Simulation summary

Bi2SbAsSe2Te4 (space group Pm)
functional: r2SCAN+D3(BJ)
highest Gamma-point phonon wavenumber of the calculated cell: 184.9 cm-1
mixing enthalpy with respect to P2/m BiSbSeTe$_2$ and P2/m BiAsSeTe$_2$: -0.545 meV per atom

Hg5S3Te2 (space group I-4m2)
functional: GGA-PBEsol
K$_0$: 52 GPa